Formula, Case, Method, Remark, Result
"AlN(0001), with three F for every four top Al atoms", surface Al atom (bonded to 3 N and 2 F; 1.7 Å below the surface's top heavy atom; one of 3 alike), HSE06 ΔSCF on r2SCAN+rVV10 geometries, "its lab check passed, but had no case like this; the slab has an unscreened polarization field; the slab's own field lowers the top's lines by roughly 0.55 eV against the substrate's", ΔEB(Al 2p3/2) relative to the substrate line 1.33 eV
hydroxyl-terminated α-Al₂O₃(0001) at a bridging OH coverage of 15.3 nm⁻², "Al atom (in CH3Al; bonded to C, and to 3 O of the surface) of the adsorbed product of the step O-H* + O-AlMe2* → (O)2AlMe* + CH4 (earlier: AlMe3 monomer binds at O-H and loses Me as CH4), coverage 0.73 per nm²", PBEsol ΔSCF on r2SCAN+rVV10 geometries, "its lab check passed, but had no case like this; the product may have lower forms", ΔEB(Al 2p3/2) relative to the substrate line -0.01 eV
pristine NiAl (110) facet, "surface Al atom (bonded to 6 Ni and 4 Al, and to C of the adsorbate; level with the adsorbate-free surface's top heavy atom) beside reacted InMe3 (split into C2H6In (on Al and Ni) and CH3 (on Al and Ni)), coverage 1.08 per nm²", r2SCAN ΔSCF on r2SCAN+rVV10 geometries, "its lab check passed, but had no case like this; other products may be lower", ΔEB(Al 2p3/2) relative to the substrate line 0.25 eV; initial-state component of the Al 2p3/2 binding energy shift with respect to the substrate line 0.32 eV; final-state (screening) contribution to the Al 2p3/2 binding energy shift from the substrate line -0.07 eV
pristine RuAl (110) facet, "surface Al atom (bonded to 6 Ru and 4 Al, and to N of the adsorbate; level with the adsorbate-free surface's top heavy atom) beside intact adsorbed pyrrole, coverage 1.00 per nm²", RPBE ΔSCF on r2SCAN+rVV10 geometries, "its lab check passed, but had no case like this", ΔEB(Al 2p3/2) relative to the substrate line 0.62 eV
clean CoSi₂(111) surface with Si–Co–Si trilayer termination, "Al atom (bonded to O and 2 C, and to Co of the surface) of intact adsorbed AlMe2(OiPr), coverage 0.91 per nm²", r2SCAN ΔSCF on r2SCAN+rVV10 geometries, "not checked against measurements; at best metastable, as a reacted form is lower", "core-level Al 2p3/2 binding-energy shift (relative to Al bonded to O and 2 C in gaseous AlMe2(OiPr), after adding the adsorbate-free surface's work function) -1.68 eV; initial-state part of the Al 2p3/2 shift (relative to Al bonded to O and 2 C in gaseous AlMe2(OiPr), after adding the adsorbate-free surface's work function) 0.95 eV; final-state (screening) part of the Al 2p3/2 shift (relative to Al bonded to O and 2 C in gaseous AlMe2(OiPr), after adding the adsorbate-free surface's work function) -2.63 eV"
bare Mo(110), "Al atom (bonded to 3 Cl, and to 2 Mo of the surface) of intact adsorbed AlCl3, coverage 0.89 per nm²", r2SCAN ΔSCF on r2SCAN+rVV10 geometries, "not checked against measurements; at best metastable, as a reacted form is lower", "aluminum 2p3/2 core-electron binding energy shift (ΔCEBE) from Al bonded to 3 Cl in gaseous AlCl₃, after addition of the work function of the surface without adsorbate -4.28 eV; initial-state component of the Al 2p3/2 XPS chemical shift with respect to Al coordinated by 3 Cl in gaseous AlCl₃, after addition of the adsorbate-free substrate's work function -1.19 eV; screening contribution to the Al 2p3/2 binding energy shift with respect to Al bound to 3 Cl in gaseous AlCl₃, with the work function of the adsorbate-free surface added -3.09 eV"
gaseous triisopropoxoaluminium (Al(OiPr)3), "Al atom (bonded to 3 O), isolated molecule", RPBE ΔSCF on r2SCAN+rVV10 geometries, "its lab check passed, but lacked some of these elements", Al 2p3/2 binding energy shift relative to Al bonded to 3 Cl in gas-phase AlCl₃ -2.67 eV
gaseous (ethyldimethylamine)trihydridoaluminium (AlH3(NEtMe2)), "Al atom (bonded to 3 H and N), isolated molecule", HSE06 ΔSCF on r2SCAN+rVV10 geometries, "its lab check passed, but lacked some of these elements", Al 2p3/2 binding energy shift relative to Al bonded to 3 Cl in gas-phase AlCl₃ -4.28 eV
β-Si₃N₄ (0001) with surface densities of 6.0 nm⁻² for NH₂ and 6.0 nm⁻² for NH, "Al atom (bonded to C and 2 Cl, and to N of the surface) of intact adsorbed AlMeCl2, coverage 0.67 per nm²", PBEsol ΔSCF on r2SCAN+rVV10 geometries, not checked against measurements, core-level Al 2p3/2 binding-energy shift (relative to Al bonded to C and 2 Cl in gaseous AlMeCl2) -3.56 eV
α-cristobalite SiO₂(101) with OSiMe3 and OH coverages of 2.4 and 2.4 nm⁻², "Al atom (bonded to 3 Cl, and to O of the surface) of intact adsorbed AlCl3, coverage 0.61 per nm²", PBEsol ΔSCF on r2SCAN+rVV10 geometries, not checked against measurements; one of several forms of this termination, Al 2p3/2 binding energy shift relative to Al bonded to 3 Cl in gas-phase AlCl₃ -2.38 eV